[r2SCAN+D3(BJ)+SOC] tetragonal Ta₂Ir [#139]: heat of formation = -0.4 eV/atom
[r2SCAN] orthorhombic Ra₃BaO₄ [#65]: heat of formation = -2.6 eV/atom